DFT results

Ga1 Li2 Rh1 (P21/m) was studied in r2SCAN meta-GGA, where its density equals 5.670 g cm⁻³, its mean nearest-neighbour distance equals 2.470 Å, its lattice constant a equals 5.056 Å, its cell length b equals 4.327 Å, its unit-cell edge length c equals 5.344 Å and its lattice angle β of the conventional cell equals 110.9 °.

Cr1 Ti10 V1 (P-62m) ((2+2) SL) was studied in r2SCAN meta-GGA, where its density equals 4.753 g cm⁻³, its mean nearest-neighbour distance equals 2.833 Å, its lattice constant a equals 5.046 Å, its unit-cell edge length c equals 18.43 Å, its mean V–neighbor distance (12 nearest neighbors) equals 2.867 Å and its mean Cr–neighbor distance (12 nearest neighbors) equals 2.879 Å.